Calculated properties

crystal  space group  method  result
ZrNiSi  No. 62  r²SCAN  unsigned quadrupole coupling constant (QCC) of Ni 8.01 MHz; highest Ni NQR frequency 4.57 MHz; V$_{zz}$ at the Si nucleus 2.55 ×10²¹ V/m²; (V$_{xx}$ − V$_{yy}$)/V$_{zz}$ at the Si site 0.05
BaGa$_{2}$Al$_{2}$  No. 139  r²SCAN  unsigned quadrupole coupling constant (QCC) of Ga 28.6 MHz; highest Ga NQR frequency 14.3 MHz; V$_{zz}$ at the Al nucleus -0.64 ×10²¹ V/m²; (V$_{xx}$ − V$_{yy}$)/V$_{zz}$ at the Al site 0.00; unsigned quadrupole coupling constant (QCC) of Al 2.27 MHz; highest Al NQR frequency 0.682 MHz
Pt$_{3}$Ga$_{2}$Bi  No. 63  r²SCAN  unsigned quadrupole coupling constant (QCC) of Bi 113 MHz; highest Bi NQR frequency 18.0 MHz
Sr$_{2}$CuAu$_{4}$Sn$_{3}$  No. 115  r²SCAN  unsigned quadrupole coupling constant (QCC) of Cu 15.2 MHz; highest Cu NQR frequency 7.60 MHz
Li$_{6}$NIBr$_{2}$  No. 12  r²SCAN  unsigned quadrupole coupling constant (QCC) of I 316 MHz; highest I NQR frequency 94.2 MHz; V$_{zz}$ at the Br nucleus -6.48 ×10²¹ V/m²; (V$_{xx}$ − V$_{yy}$)/V$_{zz}$ at the Br site 0.74; unsigned quadrupole coupling constant (QCC) of Br 48.4 MHz; highest Br NQR frequency 26.3 MHz
Sr6YAl(BO3)6  R-3  r²SCAN  unsigned quadrupole coupling constant (QCC) of B 2.63 MHz; highest B NQR frequency 1.32 MHz
BiScBr6  C2  r²SCAN+rVV10  unsigned quadrupole coupling constant (QCC) of Sc 1.17 MHz; highest Sc NQR frequency 0.239 MHz
Zr$_{2}$Ti$_{5}$Ni$_{2}$Zn  No. 127  r²SCAN  unsigned quadrupole coupling constant (QCC) of Ni 25.9 MHz; highest Ni NQR frequency 13.0 MHz; V$_{zz}$ at the Zn nucleus -0.73 ×10²¹ V/m²; (V$_{xx}$ − V$_{yy}$)/V$_{zz}$ at the Zn site 0.00; unsigned quadrupole coupling constant (QCC) of Zn 2.16 MHz; highest Zn NQR frequency 0.647 MHz
CaLaFeCrO6  Pc  r²SCAN+U  unsigned quadrupole coupling constant (QCC) of Cr 31.0 MHz; highest Cr NQR frequency 15.5 MHz
SrZnGa  Imm2  r²SCAN  unsigned quadrupole coupling constant (QCC) of Ga 19.8 MHz; highest Ga NQR frequency 9.91 MHz
Zr$_{2}$Pd$_{2}$Al  No. 127  r²SCAN  unsigned quadrupole coupling constant (QCC) of Pd 201 MHz; highest Pd NQR frequency 60.4 MHz; V$_{zz}$ at the Al nucleus 1.81 ×10²¹ V/m²; (V$_{xx}$ − V$_{yy}$)/V$_{zz}$ at the Al site 0.00; unsigned quadrupole coupling constant (QCC) of Al 6.43 MHz; highest Al NQR frequency 1.93 MHz
ordered GaSb$_{0.5}$As$_{0.5}$  No. 122  r²SCAN+rVV10  unsigned quadrupole coupling constant (QCC) of Sb 10.5 MHz; highest Sb NQR frequency 3.15 MHz; V$_{zz}$ at the As nucleus 0.97 ×10²¹ V/m²; (V$_{xx}$ − V$_{yy}$)/V$_{zz}$ at the As site 0.00; unsigned quadrupole coupling constant (QCC) of As 7.30 MHz; highest As NQR frequency 3.65 MHz